First-principles data

N12-SX predicts that tetragonal TiNbAl₆ [P4/mmm] has a calculated bandgap energy of 0.00 eV.